At the G0W0@ωB97X-D3(BJ)//ωB97X-D3(BJ) level, gaseous SbH2(OtBu) (name: (tert-butoxo)dihydridoantimony) (remark: not checked against measurements) shows an ionization energy of occupied level 14, counted from the highest, degenerate levels grouped of 22.4 eV, an ionization energy of occupied level 15, counted from the highest, degenerate levels grouped of 24.8 eV and an ionization energy of occupied level 16, counted from the highest, degenerate levels grouped of 30.0 eV.

According to G0W0@ωB97X-D3(BJ)//ωB97X-D3(BJ), gaseous Ga(acac)3 (name: tris(acetylacetonato)gallium) (remark: not checked against measurements) has an ionization energy of occupied level 14, counted from the highest, degenerate levels grouped of 14.4 eV, an ionization energy of occupied level 15, counted from the highest, degenerate levels grouped of 14.8 eV, an ionization energy of occupied level 16, counted from the highest, degenerate levels grouped of 15.0 eV, an ionization energy of occupied level 17, counted from the highest, degenerate levels grouped of 15.7 eV, an ionization energy of occupied level 18, counted from the highest, degenerate levels grouped of 15.9 eV and an ionization energy of occupied level 19, counted from the highest, degenerate levels grouped of 16.1 eV.

At the G0W0@ωB97X-D3(BJ)//ωB97X-D3(BJ) level, gaseous BCl2(StBu) (name: (tert-butanethiolato)dichloroborane) (remark: not checked against measurements) shows an ionization energy of occupied level 14, counted from the highest, degenerate levels grouped of 22.4 eV, an ionization energy of occupied level 15, counted from the highest, degenerate levels grouped of 22.8 eV, an ionization energy of occupied level 16, counted from the highest, degenerate levels grouped of 25.2 eV, an ionization energy of occupied level 17, counted from the highest, degenerate levels grouped of 26.1 eV and an ionization energy of occupied level 18, counted from the highest, degenerate levels grouped of 26.4 eV.

According to G0W0@ωB97X-D3(BJ)//ωB97X-D3(BJ), gaseous SnCp(OH) (name: (cyclopentadienyl)(hydroxo)tin) (remark: not checked against measurements) has an ionization energy of occupied level 14, counted from the highest, degenerate levels grouped of 29.3 eV.

At the G0W0@ωB97X-D3(BJ)//ωB97X-D3(BJ) level, gaseous In(tBu)3 (name: tris(tert-butyl)indium) (remark: not checked against measurements) shows an ionization energy of occupied level 14, counted from the highest, degenerate levels grouped of 23.3 eV and an ionization energy of occupied level 15, counted from the highest, degenerate levels grouped of 24.9 eV.

According to G0W0@ωB97X-D3(BJ)//ωB97X-D3(BJ), gaseous GaMe2(dmae) (name: (2-dimethylaminoethoxo)dimethylgallium) (remark: not checked against measurements) has an ionization energy of occupied level 14, counted from the highest, degenerate levels grouped of 17.2 eV, an ionization energy of occupied level 15, counted from the highest, degenerate levels grouped of 19.5 eV, an ionization energy of occupied level 16, counted from the highest, degenerate levels grouped of 21.3 eV, an ionization energy of occupied level 17, counted from the highest, degenerate levels grouped of 21.6 eV, an ionization energy of occupied level 18, counted from the highest, degenerate levels grouped of 23.9 eV and an ionization energy of occupied level 19, counted from the highest, degenerate levels grouped of 24.0 eV.

According to G0W0@ωB97X-D3(BJ)//ωB97X-D3(BJ), gaseous ZnEt(OSiMe3) (name: ethyl(trimethylsiloxo)zinc) (remark: not checked against measurements) has an ionization energy of occupied level 14, counted from the highest, degenerate levels grouped of 17.1 eV, an ionization energy of occupied level 15, counted from the highest, degenerate levels grouped of 17.4 eV, an ionization energy of occupied level 16, counted from the highest, degenerate levels grouped of 20.2 eV, an ionization energy of occupied level 17, counted from the highest, degenerate levels grouped of 21.8 eV, an ionization energy of occupied level 18, counted from the highest, degenerate levels grouped of 22.7 eV and an ionization energy of occupied level 19, counted from the highest, degenerate levels grouped of 24.0 eV.

According to G0W0@ωB97X-D3(BJ)//ωB97X-D3(BJ), gaseous GaCl2(NEtMe) (name: dichloro(ethylmethylamido)gallium) (remark: not checked against measurements) has an ionization energy of occupied level 14, counted from the highest, degenerate levels grouped of 22.1 eV, an ionization energy of occupied level 15, counted from the highest, degenerate levels grouped of 24.2 eV, an ionization energy of occupied level 16, counted from the highest, degenerate levels grouped of 24.6 eV, an ionization energy of occupied level 17, counted from the highest, degenerate levels grouped of 25.0 eV, an ionization energy of occupied level 18, counted from the highest, degenerate levels grouped of 27.0 eV and an ionization energy of occupied level 19, counted from the highest, degenerate levels grouped of 27.3 eV.

At the G0W0@ωB97X-D3(BJ)//ωB97X-D3(BJ) level, gaseous SiMe3(OiPr) (name: isopropoxytrimethylsilane) (remark: not checked against measurements) shows an ionization energy of occupied level 14, counted from the highest, degenerate levels grouped of 22.2 eV, an ionization energy of occupied level 15, counted from the highest, degenerate levels grouped of 22.9 eV, an ionization energy of occupied level 16, counted from the highest, degenerate levels grouped of 24.6 eV and an ionization energy of occupied level 17, counted from the highest, degenerate levels grouped of 30.6 eV.

According to G0W0@ωB97X-D3(BJ)//ωB97X-D3(BJ), gaseous AlMe2Ph (name: dimethyl(phenyl)aluminium) (remark: not checked against measurements) has an ionization energy of occupied level 14, counted from the highest, degenerate levels grouped of 21.8 eV, an ionization energy of occupied level 15, counted from the highest, degenerate levels grouped of 23.2 eV and an ionization energy of occupied level 16, counted from the highest, degenerate levels grouped of 26.1 eV.